Computed values

DFT-r2SCAN gives LaIr3Al2 in P6/mmm a ⟨q_Bader⟩(La) of 1.64 e, a ⟨q_Bader⟩(Ir) of -1.91 e and a ⟨q_Bader⟩(Al) of 2.05 e. DFT-r2SCAN predicts that HfZrMoZn in P4mm has a ⟨q_Bader⟩(Hf) of 1.09 e, a ⟨q_Bader⟩(Zr) of 1.14 e, a ⟨q_Bader⟩(Mo) of -1.22 e and a ⟨q_Bader⟩(Zn) of -1.01 e. DFT-r2SCAN gives As2CuLa2O2Rh in P-4m2 a ⟨q_Bader⟩(La) of 2.00 e, a ⟨q_Bader⟩(Rh) of -0.34 e, a ⟨q_Bader⟩(Cu) of 0.19 e, a ⟨q_Bader⟩(As) of -0.58 e and a ⟨q_Bader⟩(O) of -1.35 e. DFT-r2SCAN gives BaLaPd4 in F-43m a ⟨q_Bader⟩(Ba) of 1.07 e, a ⟨q_Bader⟩(La) of 1.45 e and a ⟨q_Bader⟩(Pd) of -0.63 e. r2SCAN+U predicts that Cu2F8Sn in C2/m has a ⟨q_Bader⟩(Cu) of 1.48 e, a ⟨q_Bader⟩(Sn) of 2.87 e and a ⟨q_Bader⟩(F) of -0.73 e. DFT-r2SCAN predicts that CuB2O4 in I-42d has a ⟨q_Bader⟩(Cu) of 1.25 e, a ⟨q_Bader⟩(B) of 2.44 e and a ⟨q_Bader⟩(O) of -1.53 e. DFT-r2SCAN predicts that InMgSc3 in Cmcm has a ⟨q_Bader⟩(Sc) of 0.96 e, a ⟨q_Bader⟩(Mg) of 0.35 e and a ⟨q_Bader⟩(In) of -2.77 e. DFT-r2SCAN predicts that La2Ir2Si2C in C2/m has a ⟨q_Bader⟩(La) of 1.54 e, a ⟨q_Bader⟩(Ir) of -1.19 e, a ⟨q_Bader⟩(Si) of 0.15 e and a ⟨q_Bader⟩(C) of -0.99 e. r2SCAN+rVV10 predicts that SrCaY2Te4 in P2/m has a ⟨q_Bader⟩(Sr) of 1.39 e, a ⟨q_Bader⟩(Ca) of 1.42 e, a ⟨q_Bader⟩(Y) of 1.70 e and a ⟨q_Bader⟩(Te) of -1.55 e. DFT-r2SCAN gives Pt3Cu5 in C2/m a ⟨q_Bader⟩(Pt) of -0.51 e and a ⟨q_Bader⟩(Cu) of 0.31 e. DFT-r2SCAN predicts that CaCo8P8Y3 in P4/mmm has a ⟨q_Bader⟩(Ca) of 1.37 e, a ⟨q_Bader⟩(Y) of 1.73 e, a ⟨q_Bader⟩(Co) of 0.00 e and a ⟨q_Bader⟩(P) of -0.82 e. DFT-r2SCAN gives CFe2 in Pnnm a ⟨q_Bader⟩(Fe) of 0.63 e and a ⟨q_Bader⟩(C) of -1.27 e. r2SCAN+rVV10 gives I5Li4Na in I4/mmm a ⟨q_Bader⟩(Na) of 0.85 e, a ⟨q_Bader⟩(Li) of 0.91 e and a ⟨q_Bader⟩(I) of -0.90 e. DFT-r2SCAN predicts that NiPtRuV in Pmmm has a ⟨q_Bader⟩(V) of 1.27 e, a ⟨q_Bader⟩(Ni) of 0.01 e, a ⟨q_Bader⟩(Ru) of -0.28 e and a ⟨q_Bader⟩(Pt) of -1.00 e. r2SCAN+rVV10 gives BaSe4TlV in P21/m a ⟨q_Bader⟩(Tl) of 0.64 e, a ⟨q_Bader⟩(Ba) of 1.45 e, a ⟨q_Bader⟩(V) of 1.41 e and a ⟨q_Bader⟩(Se) of -0.88 e. DFT-r2SCAN gives B4PuRu in Cmmm a ⟨q_Bader⟩(Pu) of 1.56 e, a ⟨q_Bader⟩(Ru) of 0.07 e and a ⟨q_Bader⟩(B) of -0.41 e. DFT-r2SCAN gives Ba2LaNb5O15 in P4/mbm a ⟨q_Bader⟩(Ba) of 1.65 e, a ⟨q_Bader⟩(La) of 2.17 e, a ⟨q_Bader⟩(Nb) of 2.76 e and a ⟨q_Bader⟩(O) of -1.29 e. r2SCAN+rVV10 predicts that BrCuLaP in R-3m has a ⟨q_Bader⟩(La) of 1.70 e, a ⟨q_Bader⟩(Cu) of 0.23 e, a ⟨q_Bader⟩(P) of -1.23 e and a ⟨q_Bader⟩(Br) of -0.71 e. DFT-r2SCAN predicts that K6TeO6 in R-3 has a ⟨q_Bader⟩(K) of 0.81 e, a ⟨q_Bader⟩(Te) of 3.27 e and a ⟨q_Bader⟩(O) of -1.36 e. DFT-r2SCAN gives Ba3O13P4 in P1 a ⟨q_Bader⟩(Ba) of 1.71 e, a ⟨q_Bader⟩(P) of 3.86 e and a ⟨q_Bader⟩(O) of -1.58 e. DFT-r2SCAN gives KNaO7P2Zn in P21/c a ⟨q_Bader⟩(K) of 0.91 e, a ⟨q_Bader⟩(Na) of 0.89 e, a ⟨q_Bader⟩(Zn) of 1.40 e, a ⟨q_Bader⟩(P) of 3.86 e and a ⟨q_Bader⟩(O) of -1.56 e. DFT-r2SCAN gives GaMg3 in P63/mmc a ⟨q_Bader⟩(Mg) of 1.23 e and a ⟨q_Bader⟩(Ga) of -3.69 e. DFT-r2SCAN predicts that As2BiHf4Sb in P-6m2 has a ⟨q_Bader⟩(Hf) of 1.57 e, a ⟨q_Bader⟩(Bi) of -1.24 e, a ⟨q_Bader⟩(Sb) of -1.35 e and a ⟨q_Bader⟩(As) of -1.85 e. DFT-r2SCAN gives GaSb3Ti2 in P-4m2 a ⟨q_Bader⟩(Ti) of 1.26 e, a ⟨q_Bader⟩(Ga) of -0.27 e and a ⟨q_Bader⟩(Sb) of -0.75 e. r2SCAN+rVV10 gives As8Te9 in R-3m a ⟨q_Bader⟩(As) of 0.13 e and a ⟨q_Bader⟩(Te) of -0.12 e. r2SCAN+rVV10 gives As2La4SbSe in P2/m a ⟨q_Bader⟩(La) of 1.63 e, a ⟨q_Bader⟩(Sb) of -1.61 e, a ⟨q_Bader⟩(As) of -1.75 e and a ⟨q_Bader⟩(Se) of -1.41 e. DFT-r2SCAN gives Ca2InPt2 in C2/c a ⟨q_Bader⟩(Ca) of 1.40 e, a ⟨q_Bader⟩(Pt) of -1.39 e and a ⟨q_Bader⟩(In) of -0.01 e. DFT-r2SCAN gives Zr4O5N2 in P1 a ⟨q_Bader⟩(Zr) of 2.58 e, a ⟨q_Bader⟩(O) of -1.36 e and a ⟨q_Bader⟩(N) of -1.75 e. DFT-r2SCAN gives In3IrLa4 in P4/mmm a ⟨q_Bader⟩(La) of 1.23 e, a ⟨q_Bader⟩(Ir) of -1.72 e and a ⟨q_Bader⟩(In) of -1.07 e. r2SCAN+rVV10 gives GeSe2Y4 in Cmcm a ⟨q_Bader⟩(Y) of 1.47 e, a ⟨q_Bader⟩(Ge) of -2.36 e and a ⟨q_Bader⟩(Se) of -1.76 e. DFT-r2SCAN predicts that Cu2Si2Yb in I4/mmm has a ⟨q_Bader⟩(Yb) of 1.46 e, a ⟨q_Bader⟩(Cu) of -0.30 e and a ⟨q_Bader⟩(Si) of -0.43 e. r2SCAN+rVV10 gives Cl7Cs2Pb2Rb in I4/mmm a ⟨q_Bader⟩(Cs) of 0.89 e, a ⟨q_Bader⟩(Rb) of 0.91 e, a ⟨q_Bader⟩(Pb) of 1.30 e and a ⟨q_Bader⟩(Cl) of -0.76 e.